Computed values

HSE06 predicts that polar orthorhombic (Pca21) Hf0.5Zr0.5O2 with La on 12.5% of the cation sites and F on 6.25% of the anion sites (stress-free, one quasi-random Hf14Zr14La4O60F4 cell, single domain, axis 1 the long one and 3 along the polarization as counted from fluorite) (remark: not checked against measurements) has an elastic constant C11 of 271 GPa, an elastic constant C22 of 356 GPa, an elastic constant C33 of 364 GPa, an elastic constant C23 of 130 GPa, an elastic constant C13 of 88 GPa and an elastic constant C12 of 110 GPa.
HSE06 gives wurtzite ZnO with Mn on 16.7% of the cation sites (stress-free, one quasi-random Zn40Mn8O48 cell, single domain) (remark: not checked against measurements) an elastic constant C11 of 202 GPa, an elastic constant C12 of 119 GPa, an elastic constant C13 of 105 GPa, an elastic constant C33 of 205 GPa and an elastic constant C44 of 40 GPa.
LDA predicts that the polar Pca2₁ phase of ZrO$_{2}$ doped with C on 1.56% of anion sites and compensated by vacancies on 1.56% of O sites (zero stress, Zr$_{32}$CO$_{62}$ supercell, single domain, axis 1 ∥ long axis, axis 3 ∥ P (fluorite reference)) (remark: not checked against measurements) has an elastic constant C11 of 384 GPa, an elastic constant C22 of 410 GPa, an elastic constant C33 of 402 GPa, an elastic constant C23 of 144 GPa, an elastic constant C13 of 133 GPa and an elastic constant C12 of 162 GPa.
r2SCAN+rVV10 predicts that Sc,H-codoped polar orthorhombic ZrO$_{2}$ (Pca2₁) with Sc on 3.12% of cation sites and H on 1.56% of anion sites (zero stress, single Zr$_{31}$ScO$_{63}$H SQS, single domain, axis 1 ∥ long axis, axis 3 ∥ P (fluorite reference)) (remark: not checked against measurements) has an elastic constant C11 of 374 GPa, an elastic constant C22 of 383 GPa, an elastic constant C33 of 374 GPa, an elastic constant C23 of 125 GPa, an elastic constant C13 of 110 GPa and an elastic constant C12 of 145 GPa.